Computed values

[DFT-PBEsol] ZrTi2Pd3GeSi2 (Cm): m_h* (harmonic average over directions) = 0.795 mₑ, median energy of optical excitations = 2.525 eV, E_mix (ref. Ti3Pd3GeSi2 and Zr3Pd3GeSi2, both Imm2) = 10.88 meV atom⁻¹
[DFT-HSE06] B5P2AsSb2 (P1): m_h* (harmonic average over directions) = 0.320 mₑ, modulus of rigidity (Hill average) = 129.8 GPa, polycrystalline Young's modulus (Hill) = 297.1 GPa, Poisson's ratio from the Hill-averaged bulk and shear moduli = 0.145, Vickers hardness (empirical model) = 19.59 GPa, longitudinal wave speed c_L in a polycrystal = 7.846 km/s
[HSEsol] boron antimonide (P4_2/mnm): m_h* (harmonic average over directions) = 0.271 mₑ
[DFT-r2SCAN] In4GaP4As (I-4m2): m_h* (harmonic average over directions) = 0.163 mₑ